Within PET-OMat-S (machine-learned potential), Co3RuNi2Ga6 (space group I4mm) is found to have a Debye temperature from elastic constants of 365.4 K.
monoclinic AuAsO₄ (space group No. 15) was studied in N12 (remark: doubtful: it relaxed to a cell whose proportions differ from the given one's by over 8%), where its Debye temperature from elastic constants equals 203.2 K.
Within PET-MAD-S 1.6 (machine-learned potential), monoclinic Ta₂BaSe₆ (space group No. 12) is found to have a Debye temperature from elastic constants of 161.6 K.
triclinic SnPdAg₂F₈ (space group No. 2) was studied in DFT-PBEsol, where its Debye temperature from elastic constants equals 165.4 K.
monoclinic ordered Ti₂In₀.₅Ga₀.₅ (space group No. 12) was studied in DFT-PBEsol, where its Debye temperature from elastic constants equals 400.6 K.
Ta2MoGa (space group P4/mmm) was studied in DFT-PBEsol, where its Debye temperature from elastic constants equals 338.4 K.
InGa3P3Sb (space group Pm) was studied in DFT-r2SCAN, where its Debye temperature from elastic constants equals 342.6 K.
Within MACE-MPA-0 (machine-learned potential), orthorhombic CoCr₅Mn₃ (space group No. 44) is found to have a Debye temperature from elastic constants of 499.9 K.